Computed values

At the PET-OMAD-S (machine-learned potential) level, Si7Sn5 (P3m1, No. 156) (remark: without LO-TO splitting) shows an ω_max(Γ) of 444 1/cm. At the HSE06 hybrid DFT level, Al2As4In3Sb (Imm2, No. 44) shows an average electron effective mass of 0.07 m_0. According to HSEsol, Cu2MgSi2Sr (P-3m1, No. 164) has an average DOS within approximately ±0.2 eV of the Fermi level of 0.333 states/eV per atom, an arithmetic mean of the Voigt and Reuss shear moduli of 52.30 GPa, a Young's modulus (Voigt–Reuss–Hill average) of 127.7 GPa, a C11 of 178.6 GPa, a C12 of 44.57 GPa and a C13 of 35.34 GPa. According to DFT-LDA, AgAl3Ni2 (Cmmm, No. 65) has an average DOS within approximately ±0.2 eV of the Fermi level of 0.293 states/eV per atom. According to HISS, zinc indium selenide (P-42m, No. 111) ((001)-plane biaxial strain: +1%) (remark: without LO-TO splitting) has an ω_max(Γ) of 219 1/cm. At the r2SCAN meta-GGA level, CaLa2O6Ti (R3, No. 146) (remark: doubtful) shows a mean atomic volume of 14 Å^3/atom. According to r2SCAN+D3(BJ), AsGaInP (Cc, No. 9) has a calculated bandgap energy of 1.1 eV. According to PBEsol+DMFT, FeGe3Mn4 (P4/mmm, No. 123) has a maximum dynamically screened moment of a d shell in the paramagnetic state of 1.817 μ_B and a maximum instantaneous local moment of a d shell of 2.474 μ_B. At the WC level, InAl2N3 (I-4m2) (-3% uniaxial strain along [110]) shows a calculated bandgap energy of 1.8 eV. According to r2SCAN+D3(BJ)-ATM, Ag2In2Se3Te (C2, No. 5) has a ΔEf of -0.5 eV atom⁻¹. According to rMS-RPBEl, Cl6MgSbTl (P312, No. 149) has a calculated bandgap energy of 3.5 eV. According to r2SCAN+SOC, LaAu2Zn2 (I4/mmm) (+1.5% uniaxial strain along [001]) has an average DOS within approximately ±0.2 eV of the Fermi level of 0.561 states/eV per atom.